DFT (r2SCAN) gives a Ga atom (bonded to 4 O; 3.73 Å from the defect) at interstitial H (charge +1; as a hydroxyl; nearest metals In at 2.6 Å, In at 2.7 Å, Ga at 3.0 Å, Ga at 3.0 Å and Zn at 3.4 Å) in amorphous InGaZnO4 (remark: not checked against measurements; a learned potential made the glass; without the cell's charged background, about 0.2 eV higher per unit of positive charge; with the core hole its sign may differ) an initial-state Ga 1s core-level binding energy shift relative to the Ga average in the defect-free film of -0.17 eV and an initial-state Ga 1s core-level shift (CLS) from the same atom's binding energy in the pristine structure of -0.09 eV.